Simulation summary

[r2SCAN ΔSCF on r2SCAN+rVV10 geometries] bare Pd(111), Mo atom (bonded to 2 O and 2 Cl, and to Pd of the surface) of intact adsorbed MoO2Cl2, coverage 0.95 per nm² (remark: not checked against measurements; at best metastable, as a reacted form is lower; less sure for a transition metal in a compound): work-function-corrected Mo 3d5/2 BE shift (adsorbate-free surface Φ added) relative to Mo coordinated by 2 O and 2 Cl in gas-phase MoO2Cl2 = -4.46 eV, Mo 3d5/2 core-level shift excluding final-state screening (vs. Mo coordinated to 2 O and 2 Cl in MoO2Cl2 gas, adsorbate-free substrate work function added) = -0.71 eV, final-state (screening) part of the Mo 3d5/2 shift (relative to Mo bonded to 2 O and 2 Cl in gaseous MoO2Cl2, after adding the adsorbate-free surface's work function) = -3.75 eV
[HSE06-D3(BJ)//r2SCAN+rVV10] α-cristobalite SiO2(101) with 4.9 single silanols per nm², etch step (*O)3Si(CH3) + Cl(g) → (*O)3Si(CH2•) + HCl(g) (Cl• taking H), 1.63 nm² cell: vacuum-aligned lowest unoccupied level of the product slab, free of gaseous products = -2.92 eV
[r2SCAN + T-matrix and Boltzmann transport] InN, Si-on-In substitution (Si_In), defects of charge +1 at 1×10²⁰ cm⁻³, no scattering by free electrons or holes, mean over crystal directions (remark: this method missed its lab check on dopants that give free carriers): lattice thermal conductivity κL at room temperature in the mass-only approximation for defect scattering = 71.6 W m-1 K-1
[DD-r2SCAN] monoclinic HfO2 [P21/c], F on O's site next to In on Hf's site, in its lowest form at each charge (remark: not checked against measurements): charge-state -2 relaxation volume, Fermi level pinned to the valence band edge = 9.3 Å³, defect relaxation volume in charge state -2 at EF = E_CBM = 6.8 Å³, gradient of formation energy against tensile biaxial strain, (001) plane, charge -2, p-type limit (EF at VBM) = -7 meV/%, ∂E_form/∂ε for [100] uniaxial loading with free lateral relaxation, tensile strain positive, charge -2, Fermi energy at the VBM = -58 meV/%
[HSE] InGaZnO4 [P2/m], W on In's site next to a vacancy of Zn, Ga and Zn ordered in rows, charge 0, spin 1/2, on the In site with 6 O at a mean 2.19 Å, about C1 symmetry, nucleus: In with 6 O at 2.16 to 2.21 Å, 3.48 Å from the atom with the most spin (remark: sensitive to the k-mesh): CQ(¹¹⁵In) = 161 MHz, EFG asymmetry parameter η = 0.42, spin-up minus spin-down electron count in the atom's Voronoi cell = 0.004 electrons, s-orbital spin population in the atom's PAW sphere = 0.004 electrons, p contribution to the site's PAW-sphere spin magnetisation = 0.001 electrons
[r²SCAN] non-crystalline In-Ga oxide of metal composition In:Ga = 1:2, O atom (bonded to 1 In and 3 Ga at 1.83 to 2.60 Å), sample 4, generated by quenching, no defect introduced (remark: such values missed their lab check; a learned potential made the glass; the sign means little, as η is near 1): C_Q(¹⁷O) = 2.75 MHz, EFG asymmetry parameter η = 0.93
[r²SCAN] ZnO, S–vacancy complex (S_O–V_Zn), charge 0, Cs symmetry, local vibrational mode: the 2nd highest of 4 found about its light atoms, mostly of atoms other than the defect's S, in a phonon gap: fractional contribution to the kinetic energy of the mode from one oxygen atom located 1.75 Å from the defect sulfur = 0.65, fractional contribution of the defect's sulfur atom to the kinetic energy of the mode = 0.10
[rev-vdW-DF2] hydroxylated α-Al2O3(0001) (15.3 bridging OH/nm²), band of the bend of OH bonded to two Al (the lower in wavenumber of 2 such; 2 modes per cell) at the reacting site before the step O-H* + Ru(EtCp)2 → O-Ru(EtCp)* + EtCpH, cell area 1.4 nm² (remark: not checked against measurements; less sure, as it couples to atoms that were held): absolute IR intensity A per cell (E-field perpendicular to the surface) = 3.3 km/mol
[r²SCAN] non-crystalline In-Zn oxide of metal composition In:Zn = 1:3, H atom (of a hydroxyl; nearest O at 0.977 and 1.93 Å; its O has Zn at 2.03 Å (which has 5 O), Zn at 2.19 Å (3 O), Zn at 2.19 Å (5 O)) at interstitial H (charge -1; as a hydroxyl; nearest metals Zn at 2.5 Å, Zn at 2.6 Å, Zn at 2.7 Å, Zn at 2.7 Å and Zn at 2.8 Å) (remark: such values missed their lab check, which had only other elements; a learned potential made the glass; it may ionize in a larger cell; metals trap two of the electrons, and in HSE06 such forms are almost never as stable as charge +1; includes a lasting rearrangement of the glass): quadrupolar coupling C_Q(²H) = 0.257 MHz, EFG asymmetry parameter η = 0.05
[RPBE//rev-vdW-DF2] Ni(CO)4 adsorbed on Al/Ni-terminated NiAl(110) precovered with 6.4 CO per nm², 0.94 nm² cell (remark: the same calculation in rev-vdW-DF2 missed its lab check on clean surfaces; an adsorbed state may be short-lived; it binds differently on the clean surface): shift in adsorption energy vs. the clean surface (positive if weaker) = 0.69 eV
[DD-PBE0 on HSE06 geometries] sinoite (Si2N2O), Sc-on-Si substitution (Sc_Si), charge 0, spin 1/2, about C1 symmetry, nucleus: Sc with 1 O at 1.87 Å and 4 N at 1.98 to 2.86 Å, part of the defect, 2.19 Å from the atom with the most spin: spin-up minus spin-down electron count in the atom's Voronoi cell = -0.007 electrons
[r2SCAN+rVV10//rev-vdW-DF2] the reaction NH3* + Br* → NH2* + HBr* on W(110) (remark: the same calculation in rev-vdW-DF2 missed its lab check; a lower path, on which other bonds change too, may exist): activation energy relative to the separately adsorbed reactants = 2.01 eV
[optB88-vdW//rev-vdW-DF2] CH2OH on Me-amd-precovered Ir(111) (2.5 Me-amd/nm²), 1.61 nm² cell, Me-amd: N,N'-dimethylacetamidinate (remark: the same calculation in rev-vdW-DF2 missed its lab check on clean surfaces): energy of formation from CH4(g), H2O(g) and H2(g) = 0.86 eV
[r²SCAN] non-crystalline In-Ga oxide of metal composition In:Ga = 1:1, Ga atom (bonded to 5 O; 3.64 Å from the defect) at interstitial H (charge -1; as H on metal; nearest metals Ga at 1.5 Å, Ga at 2.6 Å, Ga at 2.9 Å, In at 2.9 Å and Ga at 3.0 Å) (remark: such values missed their lab check; a learned potential made the glass; usually not the lowest form at this charge; includes a lasting rearrangement of the glass): ⁷¹Ga C_Q = 20.8 MHz, EFG asymmetry parameter η = 0.24
[HSE06 ΔSCF on r2SCAN geometries] bixbyite In2O3 [Ia-3], Hf on In's site next to N on O's site, charge 0, on the In site with 6 O at 2.13 to 2.23 Å, atom: In with 1 N at 2.13 Å and 5 O at 2.17 to 2.27 Å, 2.1 Å from the defect (remark: such values missed their lab check, which had only other elements): ΔEB(In 3d) relative to the same site in the perfect lattice = -0.33 eV, In 3d core-level binding energy shift relative to the average over In sites in the perfect crystal = -0.32 eV
[r2SCAN+rVV10] rutile TiO2 with 1 Pb for Ti and 2 interstitial H in 16 formula units, lowest arrangement found, stress-free, space group P1, the ideal rutile cell's axes a ≤ b (remark: not checked against measurements; the rutile cell can't hold a distortion that may lower it): unit-cell dimension a = 4.583 angstrom, b-axis length = 4.720 angstrom, lattice parameter c = 3.010 angstrom, Vf.u. = 32.55 Å³, greatest deviation of any interaxial angle from 90° = 1.7 deg
[r²SCAN] missing O atom with 2 F atoms added, near the boundary of amorphous HfO2 on amorphous SiO2, 5.5 Å into the a-SiO2 from interface 1 (remark: one site in one model; not checked against measurements): binding energy of 2 F relative to free atoms (positive = bound), in charge state 0 before and after = 9.73 eV, energy required to remove 2 F as free atoms, with EF at the VBM of amorphous HfO2 = 8.48 eV, binding energy of 2 F relative to free atoms (positive = bound), with the Fermi level at midgap of amorphous HfO2 = 9.73 eV, energy required to remove 2 F as free atoms, with EF at the CBM of amorphous HfO2 = 9.73 eV
[HSE] AlN, Ga–N complex (Ga_Al–N_i), charge +2, spin 1/2, about C1 symmetry, nucleus: N with 4 Al at 1.85 to 1.91 Å, 2.85 Å from the atom with the most spin: principal component of A(¹⁴N) with the smallest absolute value = 2.85 MHz, principal component of A(¹⁴N) with the second-largest magnitude = 2.88 MHz, ¹⁴N HFC tensor principal value of greatest magnitude = 7.20 MHz, core contribution to A_iso(¹⁴N) = -1.24 MHz
[PBE0-D3(BJ)//ωB97X-D3(BJ)] gas-phase ligand-exchange reaction RhCl3 + SiH2I2 → RhCl2I + SiH2ClI (remark: not checked against measurements; a ground state's spin is unsure; a lower saddle may exist): activation enthalpy at 298 K relative to the separated reactants on the triplet surface = -58.0 kJ mol⁻¹
[r²SCAN] interstitially incorporated La in amorphous Mo2C, atom relaxed after insertion at the largest voids, unweighted mean over sites (remark: not checked against measurements; a learned potential made the glass): solution energy relative to bulk La = 1.76 eV
[harmonic transition-state theory on r2SCAN+rVV10//rev-vdW-DF2] surface reaction Si3H8* → SiH3SiHSiH3* + H* on silicon-terminated NiSi2(111) precovered with 7.8 CO/nm², surface cell area 1.15 nm² (remark: the same calculation in rev-vdW-DF2 missed its lab check on clean surfaces' barriers; the surface itself rearranges; the layer rearranges into a lower form than its reference; an adsorbed state may be short-lived; the layer has a lower arrangement that the search missed; counts from the reactant's rearranged layer; the top may be too high, as its layer is in a higher form than the reactant's; the layer is metastable): base-10 logarithm of the forward reaction rate constant in s⁻¹ at 200 °C = 3.0, base-10 logarithm of the forward reaction rate constant in s⁻¹ at 300 °C = 4.5, base-10 logarithm of the forward reaction rate constant in s⁻¹ at 400 °C = 5.6
[PBE0-D3(BJ)//ωB97X-D3(BJ)] gas-phase ligand exchange Ir(hfac)(CO)2 + SiH3N(CH3)2 → Ir(N(CH3)2)(CO)2 + SiH3OC(CF3)(CHC(CF3)(O)), hfac: hexafluoroacetylacetonate (remark: not checked against measurements; the saddle lies below the separated products; a far lower saddle may exist): enthalpy of the singlet transition state relative to the separated reactants at 298 K = 44.9 kJ mol⁻¹
[r2SCAN+rVV10] Ni(111) with adsorbed CF4 and no other surface species or termination layer, undissociated, 1.20 molecules/nm²: deformation energy of the substrate = 0.00 eV, adsorbate strain energy (distortion/interaction analysis) = 0.00 eV, interaction term of the adsorption energy, with adsorbate and surface in their deformed geometries = -0.23 eV, dispersion component of the adsorption energy from the nonlocal correlation functional = -0.18 eV, ΔZPE_ads = 0.01 eV, highest normal-mode wavenumber of the adsorbate in the harmonic approximation = 1245 cm^-1
[CCSD(T)//ωB97X-D3(BJ)] gaseous TaCl2Br3, name: tribromodichlorotantalum (remark: not checked against measurements): vertical ionisation energy (VIE) = 10.29 eV, IE_ad (rearranged cation structure) = 9.45 eV, vertical EA = 2.46 eV, EA_ad = 2.73 eV, vertical electron detachment energy of the anion = 2.86 eV
[r²SCAN] non-crystalline In-Ga oxide of metal composition In:Ga = 1:5, O atom (bonded to 3 Ga; 2.81 Å from the defect) at an O vacancy holding one H (charge -1; as H on metal; the missing O was bonded to 4 Ga; nearest metals Ga at 1.4 Å, Ga at 1.8 Å, Ga at 2.3 Å, Ga at 2.5 Å and Ga at 3.3 Å) (remark: such values missed their lab check; a learned potential made the glass; it may ionize in a larger cell; metals trap two of the electrons, and in HSE06 such forms are almost never as stable as charge +1; the sign means little, as η is near 1): C_Q(¹⁷O) = 4.41 MHz, EFG asymmetry parameter η = 0.97
[ωB97X-D3(BJ)] protolysis of Ti(CH3CH(CH3)O)4 by HCOOH in the gas phase, giving Ti(CH3CH(CH3)O)3(HCOO) and CH3CH(CH3)OH: entropy change of the reaction at 298 K and 1 bar = 17.7 J/(mol K), vibrational zero-point term in ΔrH = -0.3 kJ mol⁻¹
[r2SCAN-D4//ωB97X-D3(BJ)] the gas-phase dissociation NbF5(NHMe2) → NbF5 + HNMe2 (remark: not checked against measurements): bond dissociation energy at 0 K = 1.34 eV
[ωB97X-D3(BJ)] product complex of the gas-phase ligand exchange AlH(CH3)2 + Al(N(CH3)2)3 → Al(N(CH3)2)(CH3)2 + AlH(N(CH3)2)2, calculated as a singlet: aluminum–hydrogen distance for the bond that the reaction forms = 1.59 angstrom, Al-H Mayer bond order (bond formed by the reaction) = 1.00
[r2SCAN+rVV10] amorphous AlOF, ligand transfer F* + AlCl(CH3)2 → Cl* + AlF(CH3)2, which hands Cl to a top Al atom (originally bonded to 4 F and 2 O), 1.39 nm² cell (remark: this method missed its lab check on barriers; a higher saddle may lie on the way; a lower path may exist; a more strongly bound state lies off this path; one site of one small amorphous model; the barrier may be largely the molecule's release from another site; the starting site has a lower form): overall barrier including desorption (largest rise from any state to a later one) = 2.23 eV
[r²SCAN] amorphous indium gallium zinc oxide with an atomic ratio of In:Ga:Zn = 4:2:3, In atom (bonded to 5 O; 3.58 Å from the defect) at an O vacancy (charge 0; the missing O was bonded to 2 In and 2 Zn; nearest metals Zn at 1.8 Å, In at 1.9 Å, Zn at 2.1 Å, In at 2.4 Å and Ga at 3.4 Å) (remark: not checked against measurements; a learned potential made the glass; with the core hole its sign may differ): initial-state In 1s core-level shift (CLS) from the mean In binding energy in the defect-free film = 0.16 eV, initial-state ΔBE(In 1s) vs. the same atom without the defect = 0.04 eV
[rev-vdW-DF2] solid form of Ru(C3H9O3P)4H2 containing the C3H9O3P moiety (SMILES COP(OC)OC), P-1 molecular crystal with 6 formula units in the primitive unit cell: mean distance between bonded ruthenium and phosphorus atoms = 2.280 angstrom, shortest intermolecular O···H distance = 2.24 angstrom, closest approach of hydrogen atoms in different molecules = 2.03 angstrom, shortest intermolecular C···H distance = 2.68 angstrom
[ωB97M-V/SMD//B3LYP-D4 with 12 explicit outer waters] the aqueous equilibrium [CeF2(H2O)6]⁺ + F⁻ ⇌ [CeF3(H2O)4] + 2 H2O (remark: this method missed its lab check; the method's mean absolute error on like measurements is 2.5 log units): log K for binding at 25 °C = -2.2, standard Gibbs free energy of reaction at 25 °C = 12.5 kJ mol⁻¹